Calculated properties

Within r²SCAN, an O atom (bonded to 3 In; 2.46 Å from the defect) at an O vacancy (charge +2; the missing O was bonded to 3 In and 1 Ga; nearest metals In at 2.1 Å, Ga at 2.3 Å, In at 2.5 Å, In at 3.0 Å and Ga at 3.3 Å) in amorphous-phase InGaZnO4 (remark: such values missed their lab check; a learned potential made the glass; includes a lasting rearrangement of the glass) is found to have an oxygen-17 quadrupolar coupling C_Q of 6.54 MHz and an electric-field-gradient (EFG) asymmetry η of 0.21.
An O atom (bonded to 3 In at 2.04 to 2.12 Å) in a-In–Ga–Zn–O with cation ratio In:Ga:Zn = 3:1:2 (defect-free quenched configuration #5) was studied in LAK on r2SCAN geometries (remark: such values missed their lab check; a learned potential made the glass), where its oxygen-17 quadrupolar coupling C_Q equals 3.32 MHz.
Within HSE06 on r2SCAN geometries, an O atom (bonded to 2 Ga and 1 Zn; 2.33 Å from the defect) at an O vacancy (charge 0; the missing O was bonded to 3 Ga; nearest metals Ga at 1.4 Å, Ga at 1.6 Å, Ga at 2.3 Å, Zn at 3.2 Å and Ga at 3.3 Å) in amorphous gallium-zinc oxide (2:1 Ga:Zn) (remark: such values missed their lab check; a learned potential made the glass) is found to have an oxygen-17 quadrupolar coupling C_Q of -4.31 MHz.
An O atom (bonded to 2 In and 1 Ga at 1.81 to 2.24 Å) in amorphous In-Ga-Zn oxide (In:Ga:Zn = 1:3:2) (defect-free, quenched sample 4) was studied in r²SCAN (remark: such values missed their lab check; a learned potential made the glass), where its oxygen-17 quadrupolar coupling C_Q equals 4.55 MHz and its electric-field-gradient (EFG) asymmetry η equals 0.54.
Within LAK on r2SCAN geometries, an O atom (bonded to 1 In, 1 Ga and 1 Zn; 3.25 Å from the defect) at interstitial H (charge -1; as a hydroxyl; nearest metals In at 2.6 Å, In at 2.6 Å, In at 2.7 Å, Ga at 2.8 Å and In at 2.8 Å) in a-In–Ga–Zn–O with cation ratio In:Ga:Zn = 2:2:1 (remark: such values missed their lab check; a learned potential made the glass; it may ionize in a larger cell; metals trap two of the electrons, and in HSE06 such forms are almost never as stable as charge +1) is found to have an oxygen-17 quadrupolar coupling C_Q of 3.74 MHz.
An O atom (bonded to 1 In and 2 Zn; 3.18 Å from the defect) at an O vacancy (charge 0; the missing O was bonded to 2 In and 2 Zn; nearest metals Zn at 1.8 Å, In at 1.9 Å, Zn at 2.2 Å, In at 2.5 Å and In at 2.9 Å) in a-In–Ga–Zn–O with cation ratio In:Ga:Zn = 2:1:2 was studied in HSE06 on r2SCAN geometries (remark: such values missed their lab check; a learned potential made the glass; it may ionize in a larger cell), where its oxygen-17 quadrupolar coupling C_Q equals 2.61 MHz.
An O atom (bonded to 2 In, 1 Ga and 1 Zn at 1.93 to 2.18 Å) in a-In–Ga–Zn–O with cation ratio In:Ga:Zn = 4:2:3 (defect-free quenched configuration #1) was studied in r²SCAN (remark: such values missed their lab check; a learned potential made the glass), where its oxygen-17 quadrupolar coupling C_Q equals 2.68 MHz and its electric-field-gradient (EFG) asymmetry η equals 0.30.
An O atom (of a hydroxyl; neighbours In at 2.23 Å (which has 6 O), In at 2.35 Å (6 O), In at 2.41 Å (6 O); H at 0.971 Å; 0.97 Å from the defect) at interstitial H (charge +1; as a hydroxyl; nearest metals In at 2.5 Å, In at 2.6 Å, In at 2.6 Å, In at 2.9 Å and In at 3.1 Å) in a-In–Ga–Zn–O with cation ratio In:Ga:Zn = 10:1:1 was studied in HSE06 on r2SCAN geometries (remark: such values missed their lab check; a learned potential made the glass), where its oxygen-17 quadrupolar coupling C_Q equals -6.38 MHz and its electric-field-gradient (EFG) asymmetry η equals 0.46.
An O atom (bonded to 1 Ga and 2 Zn at 1.85 to 1.94 Å) in amorphous gallium-zinc oxide (1:1 Ga:Zn) (defect-free quenched configuration #1) was studied in r²SCAN (remark: such values missed their lab check; a learned potential made the glass), where its oxygen-17 quadrupolar coupling C_Q equals -4.22 MHz and its electric-field-gradient (EFG) asymmetry η equals 0.67.
An O atom (of a hydroxyl; neighbours Zn at 2.02 Å (which has 4 O), Zn at 2.27 Å (5 O), In at 2.30 Å (6 O); H at 0.972 Å; 0.97 Å from the defect) at interstitial H (charge -1; as a hydroxyl; nearest metals Zn at 2.5 Å, In at 2.5 Å, Zn at 2.6 Å, Zn at 2.6 Å and In at 2.7 Å) in a-In–Ga–Zn–O with cation ratio In:Ga:Zn = 1:1:4 was studied in r²SCAN (remark: such values missed their lab check; a learned potential made the glass; it may ionize in a larger cell; metals trap two of the electrons, and in HSE06 such forms are almost never as stable as charge +1; includes a lasting rearrangement of the glass), where its oxygen-17 quadrupolar coupling C_Q equals -5.82 MHz and its electric-field-gradient (EFG) asymmetry η equals 0.45.
An O atom (bonded to 2 In and 1 Ga; 2.89 Å from the defect) at an O vacancy holding one H (charge -1; as H on metal; the missing O was bonded to 2 In and 1 Ga; nearest metals Ga at 1.6 Å, In at 1.9 Å, In at 2.3 Å, In at 3.2 Å and Zn at 3.3 Å) in a-In–Ga–Zn–O with cation ratio In:Ga:Zn = 1:2:1 was studied in r²SCAN (remark: such values missed their lab check; a learned potential made the glass; metals trap two of the electrons, and in HSE06 such forms are almost never as stable as charge +1), where its oxygen-17 quadrupolar coupling C_Q equals 5.39 MHz and its electric-field-gradient (EFG) asymmetry η equals 0.56.
An O atom (bonded to 1 In and 3 Zn; 3.82 Å from the defect) at interstitial H (charge -1; as a hydroxyl; nearest metals Zn at 2.3 Å, Zn at 2.4 Å, Zn at 2.5 Å, Zn at 2.7 Å and Zn at 2.9 Å) in amorphous In-Zn oxide (In:Zn = 1:3) was studied in LAK on r2SCAN geometries (remark: such values missed their lab check; a learned potential made the glass; it may ionize in a larger cell; metals trap two of the electrons, and in HSE06 such forms are almost never as stable as charge +1; includes a lasting rearrangement of the glass), where its oxygen-17 quadrupolar coupling C_Q equals -2.30 MHz.
Within HSE06 on r2SCAN geometries, an O atom (bonded to 1 In, 2 Ga and 1 Zn; 3.72 Å from the defect) at interstitial H (charge -1; as H on metal; nearest metals Ga at 1.5 Å, Ga at 1.9 Å, Ga at 3.1 Å, Ga at 3.6 Å and In at 3.8 Å) in a-In–Ga–Zn–O with cation ratio In:Ga:Zn = 2:3:1 (remark: such values missed their lab check; a learned potential made the glass; usually not the lowest form at this charge; includes a lasting rearrangement of the glass) is found to have an oxygen-17 quadrupolar coupling C_Q of 3.41 MHz.
An O atom (bonded to 3 In; to 3 In and 1 Zn without the defect; 1.94 Å from the defect) at an O vacancy (charge +2; the missing O was bonded to 4 In; nearest metals In at 1.8 Å, In at 2.3 Å, In at 2.7 Å, In at 2.7 Å and In at 3.4 Å) in amorphous In-Zn oxide (In:Zn = 1:1) was studied in LAK on r2SCAN geometries (remark: such values missed their lab check; a learned potential made the glass; the structure isn't a minimum in HSE06; includes a lasting rearrangement of the glass), where its oxygen-17 quadrupolar coupling C_Q equals 2.87 MHz.
An O atom (bonded to 2 In and 1 Ga; 3.32 Å from the defect) at interstitial H (charge -1; as a hydroxyl; nearest metals Ga at 2.4 Å, Ga at 2.5 Å, Ga at 2.5 Å, Ga at 2.8 Å and In at 2.9 Å) in amorphous indium-gallium oxide (1:1 In:Ga) was studied in r²SCAN (remark: such values missed their lab check; a learned potential made the glass; it may ionize in a larger cell; metals trap two of the electrons, and in HSE06 such forms are almost never as stable as charge +1; includes a lasting rearrangement of the glass), where its oxygen-17 quadrupolar coupling C_Q equals 4.67 MHz and its electric-field-gradient (EFG) asymmetry η equals 0.72.
An O atom (bonded to 4 Ga; to 3 Ga without the defect; 3.98 Å from the defect) at an O vacancy (charge +2; the missing O was bonded to 3 Ga; nearest metals Ga at 2.0 Å, Ga at 2.1 Å, Ga at 2.7 Å, Ga at 3.0 Å and Ga at 3.0 Å) in amorphous Ga2O3 was studied in LAK on r2SCAN geometries (remark: such values missed their lab check; a learned potential made the glass), where its oxygen-17 quadrupolar coupling C_Q equals 3.10 MHz.